| Crystal | Symmetry | Theory | Remark | Magnetization M [μ_B/atom] |
|---|---|---|---|---|
| Li2NiSi2 | P-3m1, trigonal | DFT-PBEsol | - | 0.00 |
| LaTi3O6 | Cc, monoclinic | r2SCAN+U | the magnetic order is undecided | 0.00 |
| CuBeO2 | Pna21, orthorhombic | r2SCAN+U | - | 0.25 |
| Ge3MoO6 | P-1 | r2SCAN+U | - | 0.00 |
| KCuMoS4 | I-4, tetragonal | DFT-r2SCAN | - | 0.00 |
| Zr3NbC4 | R-3m | DFT-r2SCAN | - | 0.00 |
| Pd6Se | Pnma, orthorhombic | DFT-r2SCAN | - | 0.00 |
| HfVZn2 | R3m | DFT-r2SCAN | the magnetic order is undecided | 0.15 |
| Fe2TeI3 | P3m1 | DFT-HSE06 | - | 0.00 |
| AlB2P3 | Imm2 | DFT-r2SCAN | - | 0.00 |
| AgNbSiS4 | Amm2, orthorhombic | r2SCAN+rVV10 | - | 0.00 |
| Ni2TeS2 | P4/mmm, tetragonal | r2SCAN+rVV10 | the magnetic order is undecided | 0.09 |
| Ta2O2N | P-6m2, hexagonal | DFT-r2SCAN | the magnetic order is undecided | 0.15 |
| Zn4BeO5 | Cmc21, orthorhombic | DFT-r2SCAN | - | 0.00 |
| KNaTiF6 | P4/nmm | r2SCAN+rVV10 | - | 0.00 |
| Li4Mn3Cr(PO4)4 | Pm, monoclinic | DFT-HSE06 | the magnetic order is undecided | 0.04 |